First-principles data

With HSE, we obtain for a (110)-oriented slab of intermetallic MgHfZrAg (around 9 angstroms thick, outermost silver swapped out for zinc) a computed band gap E_g of 0.00 eV. With optPBE-vdW, we obtain for the (100) facet of barium silver germanide (BaAg₂Ge₂) in I4/mmm, tetragonal (9.1-Å-thick slab) a computed band gap E_g of 0.00 eV. Calculations on Rb₂Sb₂Al₂O₇ in P3̄m1, trigonal with HSEsol yield a computed band gap E_g of 4.54 eV. With HSE, we obtain for a (100)-oriented slab of YMnSiN (about 7 Å thick, orientation given in the ordered crystal's axes, with cobalt in place of the outermost manganese) a computed band gap E_g of 0.00 eV. Calculations on a two-dimensional (2D) nanosheet of ordered AgBr₀.₅Cl₁.₅ in Pm, monoclinic (3-layer-thick film) with HSE06+D3(BJ) yield a computed band gap E_g of 0.00 eV. With HSE, we obtain for the (010) facet of gold tin antimonide (AuSn₃Sb) in P2₁/c, monoclinic (8.9-Å-thick slab) a computed band gap E_g of 0.00 eV. Calculations on thallium zinc tin sulfide (Tl₂ZnSnS₄) in C2, monoclinic with GGA-PBEsol yield a computed band gap E_g of 1.53 eV. With HSE, we obtain for Rh3PtAl4 in P4/mmm a computed band gap E_g of 0.00 eV. With optB88-vdW, we obtain for a two-dimensional (2D) nanosheet of hafnium tin selenide (Hf₂Sn₃Se₁₀) in C2/m, monoclinic (1-layer) a computed band gap E_g of 0.00 eV. With HSE, we obtain for Ba2MgAl2As4 in C2/m a computed band gap E_g of 0.87 eV. Calculations on VCrMnSi in F-43m with GGA-PBEsol yield a computed band gap E_g of 0.00 eV. Calculations on the (100) CsK₂AsO₄ surface in I4̄2m, tetragonal (9.6-Å-thick slab) with r²SCAN yield a computed band gap E_g of 3.67 eV.